Simulation summary

| Compound | Symmetry | Case | Theory | Remark | Result |
|---|---|---|---|---|---|
| cleavage of the GeCl(NH₂)–NH₂ bond in gas-phase GeCl(NH₂)₂ | - | - | ωB97M-V//ωB97X-D3(BJ) | not checked against measurements | D_0 1.38 eV |
| amorphous In-Zn oxide (In:Zn = 5:1) | - | In atom (bonded to 6 O; 3.87 Å from the defect) at an O vacancy holding one H (charge +1; as H on metal; the missing O was bonded to 3 In and 1 Zn; nearest metals In at 2.0 Å, Zn at 2.5 Å, In at 2.6 Å, In at 2.8 Å and In at 3.0 Å) | r2SCAN meta-GGA | such values missed their lab check, which had only other elements; a learned potential made the glass | ¹¹⁵In C_Q 232 MHz; asymmetry parameter of the nuclear quadrupole interaction 0.40 |
| clean tungsten (110) surface | - | reaction C4H10N* → C4H8 + NH2* at a full inhibitor layer of butylamine (bound by BuNH2 → C4H10N* + ½ H2; 6.1 per nm²), 1.48 nm² supercell | transition-state theory on rev-vdW-DF2//r2SCAN+rVV10 | r2SCAN+rVV10 missed its lab check on layers' densities and losses; the loss may only thin the layer; with estimated vibrations | log10 of the net turnover frequency in s⁻¹ at 150 °C, neglecting competing reactions -7.3; log10 of the net turnover frequency in s⁻¹ at 250 °C, neglecting competing reactions -3.4; log10 of the net turnover frequency in s⁻¹ at 350 °C, neglecting competing reactions -0.8; log10 of the net turnover frequency in s⁻¹ at 450 °C, neglecting competing reactions 1.1 |
| zinc(II) oxide (ZnO) | P6₃mc | c-type screw dislocation threading along [0001], b = [0001], line direction [0001], lowest-energy core found, dislocation dipole with 19 Å core separation | dielectric-dependent r2SCAN hybrid on r2SCAN geometries | not checked against measurements; the double 6 ring is named only for its starting structure | line energy of the dislocation, sum of core energy and elastic strain energy 1.859 eV/Å |
| amorphous Si3N4 with 4.3 NH2 and 4.3 NH per nm² | - | tricarbonyl(trimethylenemethane)ruthenium adsorbed on a full inhibitor layer of butanoic acid (bound by nPrCOOH + NH2* → C4H7O2* + NH3; 4.3 per nm²), less one molecule per cell,, 1.16 nm² cell | rev-vdW-DF2//r2SCAN+rVV10 | not checked against measurements; one patch of a glass that a learned potential made; the slab has a lower form | molecular adsorption energy (negative if bound) -0.54 eV |
| tetragonal (P42/nmc) Hf₀.₅Zr₀.₅O₂ doped with 6.25 at.% Ge (cation basis) | - | in-plane cell vectors of the polar phase's (111) plane scaled by +2% biaxial strain, own orientation of lowest energy, one special quasi-random Hf₁₅Zr₁₅Ge₂O₆₄ cell | HSE06 on r2SCAN+rVV10 geometries | the same calculation in r2SCAN+rVV10 missed its lab check; the tetragonal cell is distorted, and is tetragonal only on average | relative energy with respect to the ferroelectric Pca2_1 film -8.6 meV per formula unit |
| layered hexagonal (held flat) AlN with Y on 4.17% of the cation sites | - | stress-free, one quasi-random Al46Y2N48 cell | HSE06 on r2SCAN+rVV10 geometries | this method missed its lab check | computed band-gap energy (counting any defect levels) 4.4 eV |
| amorphous ternary oxide containing gallium and zinc in a mole ratio of 1 to 1 | - | Zn atom (bonded to 4 O; 3.76 Å from the defect) at an O vacancy (charge 0; the missing O was bonded to 2 Ga and 2 Zn; nearest metals Ga at 1.4 Å, Ga at 1.6 Å, Zn at 2.3 Å, Zn at 2.8 Å and Zn at 2.9 Å) | LAK on r2SCAN geometries | such values missed their lab check; a learned potential made the glass | ⁶⁷Zn quadrupolar coupling constant C_Q -21.4 MHz |
| gas-phase reaction PEtCl2 → PCl2 + Et | - | - | a collision-limit estimate on PBE0-D3(BJ) | not checked against measurements | log10 of the upper limit to the high-pressure-limit rate constant (s⁻¹) at 200 °C -10.4; log10 of the upper limit to the high-pressure-limit rate constant (s⁻¹) at 300 °C -5.1; log10 of the upper limit to the high-pressure-limit rate constant (s⁻¹) at 400 °C -1.4 |
| anatase TiO₂ with 1 Ti replaced by Te in a supercell of 8 formula units | - | stress-free, space group Cm, the ideal anatase cell's axes a ≤ b | r2SCAN+rVV10 | not checked against measurements; functionals disagree on whether it's polar; includes local shifts around the defects | mean polar off-centring of titanium along the a axis 0.000 Å; average polar displacement of Ti along b 0.038 Å; mean Ti polar displacement ⟨u_c⟩ 0.003 Å |
| amorphous InGaZnO_x (In/Ga/Zn molar ratio 1/3/6) | - | O atom (neighbours Ga at 1.83 Å (which has 4 O), Zn at 2.05 Å (4 O), Zn at 2.20 Å (4 O), In at 2.24 Å (5 O); 3.28 Å from the defect) at an O vacancy (charge +2; the missing O was bonded to 1 Ga and 3 Zn; nearest metals Zn at 2.1 Å, Zn at 2.4 Å, Ga at 2.5 Å, Ga at 2.9 Å and Zn at 3.2 Å), 1 eV smearing, energy calibration from the experimental ZnO peak position | r2SCAN with half a core hole | such values missed their lab check; a learned potential made the glass; the structure isn't a minimum in HSE06; includes a lasting rearrangement of the glass | O K-edge XANES onset energy at σ = 0.25 Mb 531.94 eV; centroid energy of the O K-edge absorption spectrum between 528 and 548 eV 538.61 eV; O K-edge XANES peak energy (peak 1 of 2) 533.7 eV; energy of the 2nd of 2 maxima in the oxygen K-edge X-ray absorption spectrum 536.5 eV |
| H abstraction from adsorbed cyclo[CH(SiH₂)CHCHCHCH] giving adsorbed cyclo[CH(SiH)CHCHCHCH] and adsorbed H on Ni-terminated δ-Ni₂Si(100) (b < a < c setting) | - | - | rev-vdW-DF2 | this method missed its lab check | transition-state energy relative to the adsorbed reactant 0.24 eV |
| step in which adsorbed CH₂ and adsorbed O react to give adsorbed CH and adsorbed OH on Ru(101̄1) | - | - | harmonic transition-state theory on rev-vdW-DF2 | this method missed its lab check on barriers | log10 of the site-normalized forward rate constant in s⁻¹ at unit coverages, 200 °C 3.1; log10 of the site-normalized forward rate constant in s⁻¹ at unit coverages, 300 °C 4.9; log10 of the site-normalized forward rate constant in s⁻¹ at unit coverages, 400 °C 6.1; base-10 logarithm of the per-site reverse rate constant in s⁻¹ at 300 °C and unit coverages 2.1 |
| reaction HBr* → Br* + H* on Si-terminated C54-TiSi2(111) precovered with 18.4 Si per nm² | - | surface cell area 1.36 nm² | harmonic transition-state theory on rev-vdW-DF2 | this method missed its lab check on clean surfaces' barriers; the surface itself rearranges; the layer rearranges into a lower form than its reference; an adsorbed state may be short-lived; the layer is metastable; a lower path, on which other bonds change too, may exist | log10 k_fwd (s⁻¹) at 200 °C 8.3; log10 k_fwd (s⁻¹) at 300 °C 9.0; log10 k_fwd (s⁻¹) at 400 °C 9.4; base-10 logarithm of the per-site reverse rate constant in s⁻¹ at 300 °C and unit coverages -6.7 |
| m-hafnia | - | nitrogen at an interstitial site, spin magnetic moments of 1 and 0 μB in charge states 0 and -1, respectively | r2SCAN meta-GGA | such energies were too low in their lab check | vertical emission energy for recombination of a conduction band electron with the defect in charge state 0 1.07 eV; vertical absorption energy for exciting an electron from the defect at charge -1 to the conduction band 4.10 eV |
| the gas-phase dissociation SnF4(PH3)⁺ (in loosely held pieces) → SnF3(PH3) + F⁺ | - | - | ωB97M-V//ωB97X-D3(BJ) | not checked against measurements | E_diss at 0 K 12.14 eV |
| Σ11 (77-1)/(-5-57)[1-10] asymmetric tilt grain boundary in diamond-cubic C | - | - | r2SCAN meta-GGA | not checked against measurements; a lower structure may exist | work of separation per unit area 6.84 J/m2 |
| V_O + F near the interface of a-HfO₂ on a-InGa₃Zn₂O₈ | - | 1.0 Å into the a-HfO₂ from interface 1 | HISS | one site in one model; includes a wider rearrangement of the stack; a lower structure may be missing; not checked against measurements | energy required to remove the F atom to a free atom, with the Fermi level at the VBM of amorphous InGa₃Zn₂O₈ 1.07 eV; binding energy of F relative to a free F atom (positive if bound), Fermi level at midgap of amorphous InGa₃Zn₂O₈ 2.97 eV; E_b(F) at E_F = E_C of a-InGa₃Zn₂O₈ (vs. free F atom, E_b > 0 means bound) 4.88 eV |
| wz-AlN with a cation-site Nd concentration of 25% | - | zero pressure, single Al₃₆Nd₁₂N₄₈ SQS realization, lowest switching path found with all atoms free to move independently, 48 f.u. | r2SCAN+rVV10 | not checked against measurements | barrier height for polarization switching 58.3 meV per formula unit |
| SiCl₃* → SiCl₂* + Cl* on Cu(111) | - | - | r2SCAN+rVV10//rev-vdW-DF2 | not checked against measurements | ΔE_rxn (species adsorbed separately) -0.22 eV |
| free pair of neutral magnesium and antimony atoms | - | state: lowest found, energy reference: free atoms | scalar-relativistic Hartree-Fock | not checked against measurements | interaction energy at a separation of 2 Å 3.626 eV; interaction energy at a separation of 2.2 Å 1.718 eV; interaction energy at a separation of 2.4 Å 0.561 eV; interaction energy at a separation of 2.6 Å 0.045 eV |
| gas-phase dissociative electron attachment e⁻ + pyrazole → C3H3N2 (SMILES C1=C[N]N=C1) + H⁻ | - | - | PBE0-D3(BJ)//ωB97X-D3(BJ) | not checked against measurements | thermochemical reaction threshold ΔE(0 K) 4.04 eV |
| clean cobalt (0001) surface | - | reaction [C5H14NSi]* + Ru(EtCp)2 → EtCp* + [C5H14NSi]Ru(EtCp)* (Ru(EtCp)2 = bis(ethylcyclopentadienyl)ruthenium) at a full inhibitor layer of (dimethylamino)trimethylsilane (bound by SiMe3(NMe2) → SiC5H14N* + ½ H2; 2.0 per nm²), 1.47 nm² slab cell, gas phase at 10 Pa | transition-state theory on optB88-vdW//r2SCAN+rVV10 | not checked against measurements; a structure isn't fully relaxed; from a constrained structure, not a true saddle; the final products' energy is unknown; with estimated vibrations | log10 of the net turnover frequency in s⁻¹ at 150 °C, neglecting competing reactions -21.9; log10 of the net turnover frequency in s⁻¹ at 250 °C, neglecting competing reactions -18.0; log10 of the net turnover frequency in s⁻¹ at 350 °C, neglecting competing reactions -15.3 |
| amorphous Al2O3 with 7.2 OH per nm² | - | Mo(CO)6 adsorbed on a full inhibitor layer of bis(dimethylamino)dimethylsilane (bound by SiMe2(NMe2)2 + H* → SiC4H12N* + C2H7N; 1.8 per nm²), 1.11 nm² cell | transition-state theory on r2SCAN+rVV10 | not checked against measurements; one patch of a glass that a learned potential made; the slab has a lower form; with estimated vibrations | Arrhenius parameter E_a of molecular desorption at 250 °C 0.42 eV; log10(A_des / s⁻¹) for molecular desorption at 250 °C 16.4; log10 of the rate constant for non-dissociative desorption in s⁻¹ at 150 °C 11.4; log10 of the rate constant for non-dissociative desorption in s⁻¹ at 250 °C 12.3; log10 of the rate constant for non-dissociative desorption in s⁻¹ at 350 °C 13.0 |